First-principles data

[DFT (PBE)] rutile magnesium fluoride (remark: of the electrons alone, at long wavelengths): refr. index = 1.42, linear birefringence = 0.0136 [measured: refractive index 1.378 (293 K), size of the birefringence 0.012 (single crystal, green light, optically positive)]
[revPBE] hexagonal perovskite Ba₅Nb₄O₁₅ (remark: of the electrons alone, at long wavelengths): refr. index = 2.22, linear birefringence = 0.149
[DFT-LDA] gamma-CuI (F-43m) (remark: of the electrons alone, at long wavelengths): refr. index = 2.61, linear birefringence = 0.000 [measured: refractive index 2.346 (at 589 nm, 298 K)]
[BLYP] copper sulphate (CuSO₄) (#62) (remark: of the electrons alone, at long wavelengths): refr. index = 2.65, linear birefringence = 0.546 [measured: refractive index 1.733 (chalcocyanite, at 589 nm)]
[RPBE] orthorhombic tin(II) selenide (#62) (remark: of the electrons alone, at long wavelengths): refr. index = 3.50, linear birefringence = 0.407 [measured: refractive index 3.8 (at 589 nm)]
[DFT-LDA] wurtzite cadmium selenide (#186) (remark: of the electrons alone, at long wavelengths): refr. index = 2.86, linear birefringence = 0.00329 [measured: refractive index 2.45, size of the birefringence 0.0195 (single crystal, at 2600 nm)]
[DFT (r2SCAN)] double perovskite strontium yttrium tantalate, cell and ions relaxed in r2SCAN+rVV10 (remark: of the electrons alone, at long wavelengths): refr. index = 2.01, linear birefringence = 0.0103
[PBE+D3] olivine LMP (remark: D3 may have made this false; of the electrons alone, at long wavelengths): refr. index = 1.82, linear birefringence = 0.0509 [measured: refractive index 1.669 (lithiophilite, olivine type, at 589 nm, least principal value, natural mineral), size of the birefringence 0.014 (lithiophilite, at 589 nm, approximate maximum birefringence)]
[revPBE+D3] MgTe₂O₅ (#60) (remark: of the electrons alone, at long wavelengths): refr. index = 2.15, linear birefringence = 0.176
[r2SCAN0] lanthanum magnesium titanate (La₂MgTiO₆) (#14) (remark: of the electrons alone, at long wavelengths): refr. index = 2.07, linear birefringence = 0.0300
[HSE06+D3] strontium gallate (SrGa₂O₄) (#14) (remark: of the electrons alone, at long wavelengths): refr. index = 1.75, linear birefringence = 0.0382
[DFT (r2SCAN)] rock salt lead sulphide, crystal structure from r2SCAN with D4 dispersion (remark: of the electrons alone, at long wavelengths): refr. index = 3.77, linear birefringence = 0.000 [measured: refractive index 4.1 (bulk)]
[DFT (r2SCAN)] calcite (calcium carbonate), cell and ions relaxed in r2SCAN+rVV10 (remark: of the electrons alone, at long wavelengths): refr. index = 1.63, linear birefringence = 0.173 [measured: refractive index 1.58 (chalk, powder, average index), size of the birefringence 0.172 (calcite, at 589 nm)]
[DFT (PBEsol)] Cu₃CdTi₄O₁₂ (#204) (remark: of the electrons alone, at long wavelengths): refr. index = 3.44, linear birefringence = 0.000
[B3LYP] cobalt chromite spinel (remark: of the electrons alone, at long wavelengths): refr. index = 2.21, linear birefringence = 0.000
[r2SCAN with independent particles and G0W0's gap, at long wavelengths] orthorhombic calcium metatantalate, using the r²SCAN-relaxed structure: refr. index = 2.04, linear birefringence = 0.0746